compound	case	method	remark	result
CH3CH2I* dissociation to CH3CHI* + H* on F/Ir(111) with 11.6 F atoms/nm²	simulation cell of 1.03 nm² in the surface plane	r2SCAN+rVV10//rev-vdW-DF2	the same calculation in rev-vdW-DF2 missed its lab check on clean surfaces' barriers; any barrier to entering the layer is left out	ETS relative to the gas-phase reactant -2.01 eV
HCOOH* dissociation to HCO* + OH* on Mo(110) with 2.3 acac/nm² preadsorbed	1.75 nm² cell, acac: acetylacetonate	RPBE//rev-vdW-DF2	the layer has a lower arrangement that the search missed; any barrier to entering the layer is left out	ETS relative to the gas-phase reactant 0.83 eV
reaction Cu(iPr-amd)* → Cu(CH3CH(CH2)NC(CH3)NCH(CH3)CH3)* + H* on Al-terminated θ-CuAl2(001) precovered with 5.5 C2H5 per nm²	1.83 nm² cell, iPr-amd: N,N'-diisopropylacetamidinate	RPBE//rev-vdW-DF2	the surface itself rearranges; the layer rearranges into a higher form than its reference, and a lower one may exist	ETS relative to the gas-phase reactant 3.04 eV; ΔΔE_TS (covered − clean, each vs. gas phase) 4.32 eV
CH3CH2OH* → CH3CH2O* + H* on EtCp-precovered Rh(111) (1.9 EtCp/nm²)	simulation cell of 1.57 nm² in the surface plane	optB88-vdW//rev-vdW-DF2	the same calculation in rev-vdW-DF2 missed its lab check on clean surfaces' barriers; any barrier to entering the layer is left out	ETS relative to the gas-phase reactant -0.03 eV